## Ta diffusion within the Σ5 symmetric tilt grain boundary with (210) boundary plane and [001] tilt axis in fcc Cu
RPBE results
remark: the same calculation in r2SCAN missed its lab check
tantalum interstitial or interstitialcy migration barrier in the [001] direction: 1.47 eV
tantalum interstitial or interstitialcy migration barrier in the [12̄0] direction: 1.47 eV